C2H5 adsorbed on Mo(110) precovered with 1.1 PhMe per nm² (1.75 nm² cell) was studied in rev-vdW-DF2, where its shortest bond from adsorbate C to surface Mo equals 2.27 Å, its shortest bond from adsorbate H to surface Mo equals 2.08 Å, its longest C-H bond length within the adsorbate equals 1.16 Å and its C-C bond length within the adsorbate equals 1.52 Å.